* CNb6P2 [C2/m, No. 12], V(Nb)⁰ (15-fold site), supercell of 27 atoms: r2SCAN-L electronic density of states near the Fermi level (within about 0.4 eV) 0.451 states/eV per atom
* Cd2OSe [I-42d]: MACE-MPA-0 (machine-learned potential) Voigt–Reuss–Hill shear modulus 16.52 GPa, modulus of elasticity (Hill average) 45.59 GPa, second-order elastic constant C11 74.77 GPa, second-order elastic constant C12 53.50 GPa, second-order elastic constant C13 58.43 GPa, second-order elastic constant C33 79.91 GPa
* SrAl6 [P4/mmm]: r²SCAN electronic density of states near the Fermi level (within about 0.4 eV) 0.284 states/eV per atom
* Cd2HgSe2Te [P3m1, No. 156]: HSE06 theoretical lowest direct bandgap 0.428 eV
* Cs4CuRbSb2 [R-3m, No. 166]: r²SCAN average volume per atom 44.2 Å3/atom
* B3CV2W2 [Cm, No. 8]: r²SCAN average distance between B and its 2 nearest neighbours 1.805 angstrom, average distance between C and its 2 nearest neighbours 1.785 angstrom
* Ca5MnP4 [Cm]: GGA-PBEsol (remark: not the ground state) net spin moment 0.50 μ_B/atom
* NbPd14Zn [P4/mmm, No. 123], V(Pd)⁰ (site 4 of 5), supercell of 32 atoms: HSE06 electronic density of states near the Fermi level (within about 0.4 eV) 0.588 states/eV per atom
* N2Y3 (11-20) surface [R-3m, No. 166], thickness t = 3.5 Å: GGA-PBEsol E_vac − E_F 2.89 eV
* NiO5Ti2 (001) surface [Cmcm, No. 63], thickness t = 4.9 Å: LDA+U net spin moment 0.25 μ_B/atom
* Ca3Cs3I8Se [P1, No. 1], middle dopant–dopant configuration: PET-OMat-S (machine-learned potential) pair association energy (negative favors association) -0.631 eV
* Cu2In2NiRhZr2 [P-4m2, No. 115], Ni(Cu)⁰ (site 1 of 2), 32 atoms per supercell, pure elements as reference: SevenNet-0 (machine-learned potential) (remark: doubtful: it relaxed to a cell whose proportions differ from the given one's by over 8%) E_form -0.49 eV
* Al5Cu7Zr [Cm, No. 8], Cd(Al) (next to 5 Al, 8 Cu and 1 Zr), 1/10 substitution: GGA-PBEsol electronic density of states near the Fermi level (within about 0.4 eV) 0.315 states/eV per atom
* Cu2MgPd3 (10-10) surface [P-3m1, No. 164], thickness t = 14.7 Å: HSE06 (remark: doubtful: it includes the strain energy of another functional's geometry) surface energy σ 1.54 J/m2
* BiO12Sc6 [R-3, No. 148]: HSE06 (remark: doubtful: it includes the strain energy of another functional's geometry) ΔH_f -2.99 eV per atom
* CaCoH6Li (110) surface [F-43m, No. 216], thickness t = 9.4 Å: GGA-PBEsol surface energy σ 0.62 J/m2
* ordered Ga0.2Al0.8P0.8Sb0.2 [Cm, No. 8]: HLE16 theoretical max. energy gap near E_F 0.643 eV, theoretical energy gap between occupied and unoccupied states 0.643 eV
* Au4CaCd2 (100) surface [I4/mmm, No. 139], thickness t = 10.6 Å: r²SCAN average distance from each atom to its closest neighbor 2.800 angstrom, z_max − z_min of the slab's atomic positions 9.664 angstrom, separation of the closest pair of atoms 2.684 angstrom
* Bi3Sb2Te2 (110) surface [C2/m, No. 12], thickness t = 8.5 Å: r²SCAN electronic density of states near the Fermi level (within about 0.2 eV) 0.340 states/eV per atom
* C15 TiCo2 [Fd-3m], Ge substituting for Co, 1 in 16: OFR2 (remark: doubtful: it includes the strain energy of another functional's geometry) ΔE_sub -0.75 eV
* Ga6LaRh [P4/mmm, No. 123], V(Rh)⁰, 32 atoms per supercell, pure elements as reference: GGA-PBEsol E_form 2.36 eV
* Heusler TiCo2Al [Fm-3m], W substituting for Al, 1 in 8: GGA-PBEsol lattice parameter a 5.795 angstrom, mean distance between the dopant and its 8 nearest neighbours 2.472 angstrom, relative variation of the volume per atom 1.740 %
* Bi2Li3Nd [P-3m1, No. 164]: r²SCAN electronic density of states near the Fermi level (within about 0.2 eV) 0.855 states/eV per atom, spin polarization ratio near the Fermi energy 75.95 %, largest local magnetic moment (spin contribution) 3.083 μ_B
* AuNa3O2 [P42/mnm, No. 136], Cd(Au), 1/8 substitution: HSE06 theoretical max. energy gap near E_F 1.600 eV, theoretical energy gap between occupied and unoccupied states 1.075 eV, cell spin magnetic moment 1 μ_B, largest local magnetic moment (spin contribution) 0.138 μ_B